First-principles data

Crystal & Space group & Case & Theory & Remark & Result \\
\hline
Rh2EuP2(101) & I4/mmm, no. 139 & a half-occupied layer of Eu termination above Rh & r²SCAN & - & directionally averaged tensile surface stress -0.8 N/m \\
trirutile Ta2NiO6(001) & - & a half-occupied layer of NiO2 termination above TaO2 & r2SCAN+U & - & outward displacement of the outermost Ni atoms relative to the slab centre -0.22 angstrom; outward displacement of the outermost O atoms relative to the slab centre -0.15 angstrom \\
V2Sr3H2O5(101) & Immm, no. 71 & H termination above Sr and H, from the bulk band edges & r²SCAN & - & valence band maximum below the vacuum level 2.24 eV \\
AgTmSe2 & P212121, no. 19 & promethium at the thulium position (Pm_Tm), under the most favorable growth conditions for the defect & r2SCAN with HSE06 band edges & - & energy of defect formation with the Fermi level at the gap centre 0.08 eV \\
KNd(SO4)2·H2O & P21/c & K vacancy & r2SCAN with HSE06 band edges & further charges may be stable & number of unpaired spins in charge state 0 1; number of unpaired spins in charge state -1 0.00 \\
Mg2GeO4 & Fd-3m & N on O's site & r2SCAN with HSE06 band edges & - & ZPL (h⁺ capture at q = -1) 3.14 eV; Franck–Condon relaxation energy on hole trapping by the -1 charge state 1.11 eV; average phonon energy ⟨ħω⟩ for hole trapping at a defect of charge -1 66 meV; lower-bound Huang-Rhys factor for capture of a hole by the defect with charge -1 16.8; classical hole capture barrier (q = -1) 0.92 eV; Eem (radiative h⁺ capture, initial charge -1) 2.03 eV \\
Ti2La2SiO9 & C2/m, no. 12 & aluminum at the silicon position (Al_Si) & r2SCAN with HSE06 band edges & - & zero-phonon transition energy for electron capture by the q = 0 defect 3.31 eV; Franck-Condon shift dFC for capture of an electron by a center of charge 0 1.40 eV; mean phonon energy Eph for capture of an electron by the 0 charge state 60 meV; lower bound on the Huang–Rhys factor S for electron capture in charge state 0 23.5; classical CC-diagram barrier to nonradiative electron trapping by a defect of charge 0 0.65 eV; peak photon energy emitted if electron capture by the 0 charge state is radiative 1.91 eV \\
C7H8BNO2(001) & P212121, no. 19 & H termination above CH, H, H, CO, H, BO, C, HN and CH & r2SCAN+rVV10 & - & specific surface energy 0.17 J/m2 \\